DFT results

formula & space group & case & functional & remark & result \\
\hline
CrNiSe2 & #164 & - & MACE-MPA-0 (machine-learned potential) & - & bulk elastic modulus 85 GPa \\
Sc3C2I & #164 & - & HSE06 hybrid DFT & - & theoretical E_gap 1.03 eV \\
Janus SnSSe & P3m1 & P3m1 order with 50% unlike pairs & HSEsol & doubtful: it includes the strain energy of another functional's geometry & total energy minus that of the P3m1 configuration in which 20% of pairs are unlike 2.496 meV atom⁻¹ \\
GaTaC2 & #186 & - & PET-OMat-S (machine-learned potential) & without LO-TO splitting & highest Γ-point phonon frequency 777 cm^-1 \\
W2S3Se & #156 & - & GW (G₀W₀@LDA) & doubtful & theoretical E_gap 1.18 eV \\
LiNb2O5 & #62 & - & r2SCAN meta-GGA & doubtful: a missing or small moment may come from starting with too little spin, or none & density of states within about 0.4 eV of the Fermi energy 0.430 states/eV per atom \\
CuAl2 (copper dialuminide) & #164 & using the NiAl2 cell parameters & DFT (PBEsol) & without LO-TO splitting & highest Γ-point phonon frequency 388 cm^-1 \\
CaZn2P2 & P-3m1 & - & PET-MAD-S 1.6 (machine-learned potential) & - & formation enthalpy -0.86 eV per atom \\